Simulation summary

When La2MgFeO6 (space group C2/m) is calculated with r²SCAN+U, the E_above_hull is 15 meV atom⁻¹ and the density is 6.30 g cm⁻³.
We ran r2SCAN on Ga₂ZnTi₃ (space group P4/mmm, #123) and found that its ε2^inter(3 eV) is 14 and its ε2^inter(5 eV) is 11.
When AgLaTe₂ (space group P2₁/c, #14) is calculated with r²SCAN+rVV10, the occupied Te 5s band centre relative to the VBM is -10.90 eV, the Te 5p electron count per atom (filled states) is 4.6 and the occupied Te 5p band centre relative to the VBM is -2.35 eV.
We ran r2SCAN on Ti4WIr3 (space group P4/mmm) and found that its wavelength at the reflectance minimum is 420 nm and its reflectivity at the dip is 48 %.